formula; system; theory; remark; work function of the bare surface [eV]
bare Al(111) substrate; ordered monolayer of the carboxylic acid C9H18O2 (R-COOH → RCOO* + ½ H2, R = octyl), 3.63 molecules per nm², 1 per cell; optB88-vdW on rev-vdW-DF2 geometries; "not checked against measurements; noisy by about 0.05 eV"; 4.23
bare Ir(111) substrate; ordered monolayer of the alcohol C4H10O (R-OH → RO* + ½ H2, R = butyl), 3.93 molecules per nm², 1 per cell; r2SCAN+rVV10 on rev-vdW-DF2 geometries; not checked against measurements; 5.64